DFT results

r2SCAN+D3(BJ) run on antimony trisulfide [C2/m], two-dimensional structure, 2 layers finished: ionisation energy = 6.04 eV
PBE+D3(BJ) run on quartz-type germanium dioxide (0001), 9.6 Å film finished: ionisation energy = 8.16 eV